Computed values

Calculations on an O atom (bonded to 1 In, 1 Ga and 1 Zn; 2.33 Å from the defect) at interstitial H (charge -1; as a hydroxyl; nearest metals Zn at 2.4 Å, Zn at 2.4 Å, Ga at 2.7 Å, In at 3.0 Å and Zn at 3.4 Å) in underdense amorphous InGaZnO$_4$ of density 5.24 g/cm³ with LAK on r²SCAN geometries (remark: such values missed their lab check; a learned potential made the glass; metals trap two of the electrons, and in HSE06 such forms are almost never as stable as charge +1; includes a lasting rearrangement of the glass) yield a quadrupole coupling C_Q of ¹⁷O of -3.98 MHz.
With HSE06 ΔSCF on r²SCAN+rVV10 geometries, we obtain for a C atom (in a molecule with no bond to the surface; bonded to 3 H and Si; one of 2 alike) of intact adsorbed SiMe2(NMe2)2 on amorphous SiO2 with 4.1 OH per nm² (coverage 0.69 per nm²) (remark: its lab check passed, but had no case like this; one small patch, and a learned potential made the glass; the surface is metastable, as it has a lower form) a core-level C 1s binding energy (from the vacuum level of the adsorbate-free surface, calibrated to one measured line) of 290.33 eV.